First-principles data

Pb3STeSe [Cmcm]; GGA-PBEsol (remark: doubtful: the cell and its end members may not have kept one structure); mixing energy relative to Pb3SSe2 and Pb3STe2 in the I4/mmm structure 15.06 meV atom⁻¹
Pb6S2TeSe3 [Amm2]; GGA-PBEsol (remark: doubtful: the cell and its end members may not have kept one structure); mixing energy relative to Pb3SSe2 and Pb3STe2 in the I4/mmm structure 13.31 meV atom⁻¹
Pb6S2Te3Se [Amm2]; GGA-PBEsol (remark: doubtful: the cell and its end members may not have kept one structure); mixing energy relative to Pb3SSe2 and Pb3STe2 in the I4/mmm structure 11.80 meV atom⁻¹